Computed values

[r2SCAN+rVV10] SbAs2P (space group #6): real part ε1 of the complex permittivity for 633 nm light = 21, ε2 at 633 nm = 20
[DFT-HSE06] Rb2SnBr4 (space group Cmmm): computed E_gap = 3.37 eV
[DFT-r2SCAN] Zr3InN (space group #167): zirconium 4d density of states at the Fermi energy per eV per zirconium atom = 0.82, indium 5s density of states at the Fermi energy per eV per indium atom = 0.016, indium 5p density of states at the Fermi energy per eV per indium atom = 0.20, nitrogen 2p density of states at the Fermi energy per eV per nitrogen atom = 0.11
[DFT-r2SCAN] ScZr2Ni9 (space group #166): average volume of scandium atoms by Bader partitioning = 10.8 Å^3, average volume of zirconium atoms by Bader partitioning = 13.6 Å^3, average volume of nickel atoms by Bader partitioning = 13.2 Å^3
[DFT-r2SCAN] KAtBr2 (space group #166): r²SCAN energy gap without spin-orbit interaction = 1.76 eV
[r2SCAN+rVV10] TiNbTe4 (space group P2/m): electron occupation of the 5p subshell per tellurium atom = 4.3, barycentre of the filled part of the Te 5p band referenced to the Fermi energy = -2.99 eV
[DFT-r2SCAN] K (space group Fm-3m): elastic constant C11 = 3.8 GPa, elastic constant C12 = 3.3 GPa, elastic constant C44 = 2.7 GPa
[r2SCAN+rVV10 shifted to the HSE06 gap] CsCuCl2F (space group #69): computed absorption threshold measured from the band-gap energy = 0.00 eV, direct optical absorption onset E_onset at 10 μm⁻¹ = 2.71 eV, direct absorption coefficient at 589 nm = 0.00 per μm, η_max of an ideal 0.5 μm thick solar cell (direct transitions only) = 10.0 %